First-principles data

[DFT (PBEsol)] TiEuO3Cl in C2/m, (100) surface plane, 9.3 Å film: surface energy γ = 0.94 J/m^2
[PET-OMat-S (machine-learned potential)] Ti3Co2Au3 in P-62m, (10-10) surface, 17.6 Å film: surface energy γ = 2.08 J/m^2
[DFT (PBEsol)] InMg2Ba6 in Fmmm, (100) surface plane, 12.1 Å film: surface energy γ = 0.42 J/m^2
[DFT (r2SCAN)] Cr5Rh in P4/mmm, (110) surface, 8.0 Å film (remark: doubtful): surface energy γ = 3.61 J/m^2
[hybrid DFT (HSE06)] ScAu2Zn in Fm-3m, (110) surface, 6.9 Å film (remark: doubtful: it includes the strain energy of another functional's geometry): surface energy γ = 1.09 J/m^2
[hybrid DFT (HSE06)] CoPdSi in P4/nmm, (100) surface, 3.5 Å film (remark: doubtful: it includes the strain energy of another functional's geometry): surface energy γ = 1.36 J/m^2
[DFT (r2SCAN)] CrMn2C in Cmcm, (110) surface, 5.1 Å film (remark: doubtful): surface energy γ = 2.07 J/m^2
[DFT (PBEsol)] Zn5Pd4Rh in P4/mmm, (101) surface plane, 5.9 Å film: surface energy γ = 1.94 J/m^2
[DFT (r2SCAN)] AlPdBaSi2 in I-4m2, (100) surface plane, 6.4 Å film: surface energy γ = 0.95 J/m^2
[r2SCAN+rVV10+SOC] Al2CuPtRu2 in P4/mmm, (110) surface plane, 6.4 Å film (remark: doubtful: it includes the strain energy of another functional's geometry): surface energy γ = 2.28 J/m^2
[HISS] NiCoTi2Si2 in Pmc21, (010) surface plane, 6.9 Å film (remark: doubtful: it includes the strain energy of another functional's geometry): surface energy γ = 2.86 J/m^2
[hybrid DFT (HSE06)] NiAg2Cu4 in I4mm, (100) surface, 4.1 Å film (remark: doubtful: it includes the strain energy of another functional's geometry): surface energy γ = 1.17 J/m^2
[r2SCAN+SOC] GaPt2YGe in P4/nmm, (100) surface plane, 4.1 Å film (remark: doubtful: it includes the strain energy of another functional's geometry): surface energy γ = 1.18 J/m^2
[DFT (PBEsol)] Au4Y2Mg3 in P-3m1, (0001) surface plane, 9.5 Å film: surface energy γ = 0.78 J/m^2
[DFT (PBEsol)] NiPt3Fe4 in P4/mmm, (110) surface plane, 7.5 Å film: surface energy γ = 2.54 J/m^2
[DFT (PBEsol)] BiScSe3 in P21/m, (100) surface plane, 13.0 Å film: surface energy γ = 0.58 J/m^2
[DFT (PBEsol)] NaRbS in P4/nmm, (100) surface plane, 11.6 Å film: surface energy γ = 0.39 J/m^2
[DFT (r2SCAN)] BaBF5 in Pmn21, (100) surface plane, 5.0 Å film: surface energy γ = 0.30 J/m^2
[DFT (PBEsol)] In3PdIr2Mg3 in P-62m, (10-10) surface plane, 6.6 Å film: surface energy γ = 1.41 J/m^2
[r2SCAN+D3(BJ)-ATM] ZrCa2O4 in Pbam, (100) surface plane, 11.4 Å film: surface energy γ = 1.66 J/m^2
[DFT (r2SCAN)] FeSrBa2O6 in I4/m, (100) surface plane, 5.9 Å film (remark: doubtful): surface energy γ = 0.95 J/m^2
[r2SCAN+D3(BJ)-ATM] SnIn2S in I-42d, (110) surface plane, 6.6 Å film: surface energy γ = 0.51 J/m^2
[r2SCAN+SOC] SrZnBiSb in I4/mmm, (100) surface, 4.5 Å film (remark: doubtful: it includes the strain energy of another functional's geometry): surface energy γ = 0.46 J/m^2
[DFT (r2SCAN)] SnTi6Sb2 in P-62m, (10-10) surface plane, 18.6 Å film: surface energy γ = 1.63 J/m^2